Simulation summary

crystal, space group, functional, compression modulus [GPa]
Na2GaBO4, I-4, DFT-PBEsol, 102
GaAl3As3Bi, R3m, PET-OMAD-S (machine-learned potential), 57
Y3Rh2NiIn3, P-62m, PET-OMat-S (machine-learned potential), 87
MgYNi2Ga2, P-3m1, SevenNet-l3i5 (machine-learned potential), 99
Sc5IrZn4, P4/mmm, DFT-PBEsol, 96
Hf2TiGe2, P4/mbm, DFT-PBEsol, 145
Sc5In4Ga, P4/mmm, SevenNet-0 (machine-learned potential), 71
Sc2BiTe, C2/m, PET-MAD-S 1.6 (machine-learned potential), 59
SbAsP6, R3, DFT-PBEsol, 40
Ti3ZnAl2, P4/mmm, PET-OMat-S (machine-learned potential), 106
IrCuZnGa, I-4m2, MACE-MPA-0 (machine-learned potential), 163
Hf3Ru2Ir, P4/mmm, DFT-PBEsol, 215
CaPd2Au4, I4/mmm, DFT-PBEsol, 136
BaSrBiF2, I4mm, SevenNet-0 (machine-learned potential), 34
Ti2CrAg, P4/mmm, DFT-PBEsol, 141
HfTiCu, P4/mmm, DFT-PBEsol, 132
AgPd4Sn, R3, DFT (r2SCAN), 155
Ta2NbWC4, R3m, DFT-PBEsol, 349
Ti8V3CrIr4, Pm-3m, MACE-MPA-0 (machine-learned potential), 174
Hf2CS, R3m, hybrid DFT (HSE06), 186
VRu4Ge3, I4/mmm, DFT-PBEsol, 248
Ti3NiAg2Al15, Cm, MACE-MPA-0 (machine-learned potential), 92
NaLiV2Se3S, C2/m, DFT-PBEsol, 72
NaCd2InS4, Cm, MACE-MPA-0 (machine-learned potential), 41